{"compound": "α-cristobalite SiO2(101) with 4.9 Q3 silanols (single Si-OH) per nm²", "system": "reaction O-SiMe2(NMe2)* + O3 → O-SiMe(NMe2)(OOOMe)* (oxidant's insertion; following O-H* + SiMe2(NMe2)2 → O-SiMe2(NMe2)* + HNMe2; the grafted Si is bonded to one O of the surface), 1.63 nm² cell", "method": "HSE06-D3(BJ)//r2SCAN+rVV10", "remark": "not checked against measurements", "reactant adsorption energy (negative if bound) [eV]": -0.17, "E_rxn (product vs. separated reactants) [eV]": -2.89}
{"compound": "4H-polytype SiC, (0001) surface with bilayer steps, remaining dangling bonds terminated by H", "system": "reaction SiF4(g) → SiF3* + F* (dissociative adsorption; SiF3 goes to the C atom and F to the Si atom) at an atom of a step's edge and the lower terrace's nearest (bare C and bare Si), 2.62 nm² cell", "method": "HSE06-D3(BJ)//r2SCAN+rVV10", "remark": "not checked against measurements", "reactant adsorption energy (negative if bound) [eV]": -0.29, "E_rxn (product vs. separated reactants) [eV]": -3.48}
{"compound": "2×1-reconstructed Si(001) with all other surface sites terminated by Cl", "system": "reaction Ga(CH3)3(g) → Ga(CH3)2* + CH3* (dissociative adsorption) at the two atoms of one dimer (bare Si and bare Si), 2.36 nm² cell", "method": "r2SCAN+rVV10", "remark": "not checked against measurements", "E_ads before reaction (negative = bound) [eV]": -1.25, "energy change on forming the product from the separated reactants [eV]": -3.17}
{"compound": "F/Ge(111) at a coverage of one F on every top-layer Ge atom", "system": "etch step (*Ge)GeF3 + H2O(g) → *GeH + GeF3(OH)(g) (H2O breaking the last Ge-Ge back bond; once the site has reacted with 2 F2), 1.25 nm² cell", "method": "r2SCAN+rVV10", "remark": "not checked against measurements; an adsorbed atom starts beneath the surface", "E_ads of the reactant (negative if bound) [eV]": -0.86}
{"compound": "unmodified (001) face of monoclinic-phase HfO2", "system": "etch step SF6(g) → 2 F (each on 2 Hf) + SF4 (on 1 O), with the surface's O-Hf formed, and Hf-O parted (SF6 breaking its S-F bond), 1.06 nm² cell", "method": "r2SCAN+rVV10", "remark": "not checked against measurements; the surface is metastable, as it has a lower form", "reactant adsorption energy before reaction (negative means binding) [eV]": -0.45, "product energy with respect to the separated reactants [eV]": -3.66}
{"compound": "β-Si3N4(0001) with 6.0 F and 6.0 NH per nm²", "system": "etch step (*N)2(*NH)SiF + HF(g) → (*N)(*NH)SiF2 + *NH (HF breaking the Si-N back bond (to *N)), 1.50 nm² cell", "method": "HSE06-D3(BJ)//r2SCAN+rVV10 with a CCSD(T) cluster correction", "remark": "not checked against measurements", "E_ads of the reactant (negative if bound) [eV]": -0.13}
{"compound": "AlN(10-10), with one NH2 on each top Al and one H on each top N", "system": "reaction N-AlCl2* + NH2 → N-AlCl(NH2)* + Cl (ligand's substitution by a radical; following N-H* + AlCl3 → N-AlCl2* + HCl; the grafted Al is bonded to one N and two NH2 of the surface), 0.93 nm² cell", "method": "rev-vdW-DF2//r2SCAN+rVV10", "remark": "not checked against measurements", "E_ads before reaction (negative = bound) [eV]": -0.26, "reaction energy with reactants and products at infinite separation [eV]": 0.70, "ΔE (separated reactants → adsorbed products, before desorption) [eV]": -0.80, "ΔE_des (gaseous product) [eV]": 1.50}
{"compound": "OH-terminated α-Al2O3(0001) with a bridging-OH coverage of 15.3 per nm²", "system": "reaction O-H* + Ga2Cl6 → O-Ga2Cl5* + HCl (first ligand exchange), 1.37 nm² cell", "method": "rev-vdW-DF2//r2SCAN+rVV10", "remark": "not checked against measurements; a bond of the adsorbed molecule has already changed", "reactant adsorption energy (negative if bound) [eV]": -2.17}